{"compound": "manganese nickel phosphide (Mn3NiP2)", "space_group": "Pmc2_1", "method": "r²SCAN", "density [g/cm^3]": 6.24, "ΔE vs. competing phases [meV per atom]": -11, "cohesion energy [eV/atom]": 4.13, "density of states at the Fermi level [per eV per atom]": 0.16}
{"compound": "CrSn3Ge8Te12", "space_group": "Cm", "method": "r2SCAN+rVV10", "magnetization M [μB per atom]": 0.2}
{"compound": "Sr3Al2N4", "space_group": "Pnna", "method": "the study of doping limits (r2SCAN+rVV10, against HSE06's band edges)", "Fermi-level limit for hole doping, measured upward from the top of the valence band [eV]": 0.42, "depth of the n-type pinning level below the bottom of the conduction band [eV]": -0.08}
{"compound": "orthorhombic NdNiO3", "method": "r²SCAN", "elongation ratio of the Wulff shape": 1.05, "Wulff shape flatness": 1.019, "area fraction of the dominant facet family in the Wulff shape [%]": 67, "Wulff-averaged surface energy [J/m^2]": 1.42, "formation energy of a 5 nm nanoparticle [eV/atom]": -2.323, "equilibrium morphology sphericity": 0.92}
{"compound": "Ti4GeN3", "space_group": "P6_3/mmc", "method": "r2SCAN+rVV10", "E_form [eV/atom]": -1.7}
{"compound": "thallium manganese chloride (Tl2MnCl4)", "space_group": "I4/mmm", "system": "(112) slab", "method": "r2SCAN+rVV10", "surface energy [J/m^2]": 0.3}
{"compound": "V3GeN", "space_group": "Cmcm", "method": "GGA-PBEsol", "cell volume per atom [Å^3/atom]": 12}
{"compound": "BaAl2GeS6", "space_group": "P1", "method": "r²SCAN", "computed Eg [eV]": 3.2}